{"formula": "Nb₃Al", "sg": "Pm-3n, #223", "case": "anti-site disordering, chemical long-range order 0.75 on a scale from 0 for random to 1 for ordered, stationary atoms, mean over directions", "xc": "r²SCAN + Kubo-Greenwood on PBEsol geometries", "remark": "not checked against measurements", "ρ_res [uOhm cm]": 85.0}
{"formula": "F-covered monoclinic ZrO₂(-111), 18.0 F atoms/nm²", "case": "reaction Zr(HCOO)2* + F* + HCOOH(g) → Zr(HCOO)3* + HF(g) at a top Zr atom (originally bonded to 6 F; already out on the surface, 6.4 Å from its lattice site), 1.33 nm² supercell with the surface rebuilt", "xc": "HSE06-D3(BJ)//r²SCAN+rVV10", "remark": "not checked against measurements; includes a rearrangement of the surface; the surface has many rebuilt forms, and lower ones may exist; the surface is metastable, as it has a lower form", "energy change on ligand uptake [eV]": 0.04}